Simulation summary

Task: estimate the r²SCAN result for HfSF (space group P2_13, #198).
Answer: volume-normalized absorption cross-section of a small spherical particle in water, averaged over λ = 400–700 nm 7.7 μm² per μm³

Task: estimate the PBEsol result for Sr3Ca2ZrIr (space group P4/nmm) (wavelength: 633, thickness: 10).
Answer: volume-normalized absorption cross-section of a small spherical particle in water, averaged over λ = 400–700 nm 42.2 μm² per μm³, volume-normalized absorption cross-section of a small spherical particle in water, averaged over λ = 700–1350 nm 7.9 μm² per μm³ and mean interband contribution to Im ε between 800 and 2500 nm 28.4